Crystal & Space group & Case & Method & V/N [Å^3/atom] \\
\hline
HgZnTe2 & P-4m2 & under biaxial strain of +0.5% in the (001) plane & WC & 31 \\